First-principles data

Crystal & Symmetry & Case & Theory & Remark & Dimensionless Huang–Rhys coupling constant S for the defect relaxing in charge state 0 from its charge -1 geometry & Effective phonon energy at charge 0, 0/-1 configuration coordinate [meV] & Effective phonon energy at charge -1, 0/-1 configuration coordinate [meV] & Full width at half maximum of the emission band at 0 K for hole capture at charge -1 [eV] \\
\hline
α-Al2O3 & R-3c & interstitial Pt, net spin 0 μB at charge 0 and 1 μB at charge -1, in a metastable form at charge 0 & HSE & one charge is never the lowest (negative U); one vibration describes it poorly; such values missed their lab check & 53 & 21 & 25 & 0.54 \\